Crystal	Space group	Theory	Remark	Highest-frequency Γ mode without LO–TO splitting [cm^-1]
BaNiPb3	I4mm	DFT-PBEsol	without LO-TO splitting	181
BaSrGe2Se4	P2/m	PET-MAD-S 1.6 (machine-learned potential)	without LO-TO splitting	171
BaAgAl3	I4mm	hybrid DFT (HSE06)	without LO-TO splitting	291
ordered La$_{3}$In$_{0.5}$Ga$_{0.5}$	P$\bar{6}$m2	PET-MAD-S 1.6 (machine-learned potential)	without LO-TO splitting	127